1. W(100) (Im-3m) grown on Sr4P2O(001) (I4/mmm): r2SCAN+rVV10 d_min (film–substrate) 2.58 Å, interface dipole Δ 2.87 eV
2. TaN(100) (Fm-3m) grown on Ga2Se3(010) (Cc): r2SCAN+rVV10 d_min (film–substrate) 2.59 Å, interface dipole Δ -1.47 eV
3. SiO2(10-10) (P3221) grown on MgPdF6(01-12) (R-3): r2SCAN+rVV10 d_min (film–substrate) 1.67 Å
4. Bi(0001) (R-3m) grown on Ca4P2O(101) (I4/mmm): r2SCAN+rVV10 d_min (film–substrate) 2.85 Å, interface dipole Δ 1.69 eV